First-principles data

PBEsol on r2SCAN+rVV10 geometries run on free-standing (100) slab of monoclinic (P21/c) HfO2 with 6 cation layers, after adsorption of 4 H2O per 27 Å² on each of the two surfaces (remark: the same calculation in r2SCAN+rVV10 missed its lab check) finished: surface energy (mean of both faces, relative to the crystal and free H2O at 0 K) = -1.01 J/m2, energy change from the bare film (per H2O taken up, negative if favorable) = -1.200 eV
one-shot HSE06 on r2SCAN+rVV10 orbitals and geometries run on polar o-phase (Pca21) Hf0.5Zr0.5O2 (010) film with 6 layers of metal ions and vacuum on both sides, polar c axis, layer-by-layer Hf/Zr ordering, 4 adsorbed H2O per face per 27 Å² surface unit cell (remark: the same calculation in r2SCAN+rVV10 missed its lab check) finished: surface energy (mean of both faces, relative to the crystal and free H2O at 0 K) = -0.61 J/m2, energy change from the bare film (per H2O taken up, negative if favorable) = -1.013 eV
PBEsol on r2SCAN+rVV10 geometries run on free-standing (110) slab of monoclinic (P21/c) ZrO2 with 8 cation layers, after adsorption of 3 NH3 per 39 Å² on each of the two surfaces (remark: not checked against measurements) finished: surface energy (mean of both faces, relative to the crystal and free NH3 at 0 K) = 0.21 J/m2, energy relative to the bulk monoclinic (P21/c) phase and free NH3 at 0 K = 63.9 meV per cation, energy change from the bare film (per NH3 taken up, negative if favorable) = -0.930 eV